{"formula": "InSb3Se2Te4", "sg": "Imm2, orthorhombic", "xc": "PBEsol", "density of states within about 0.2 eV of the Fermi energy [states/eV per atom]": 0.509}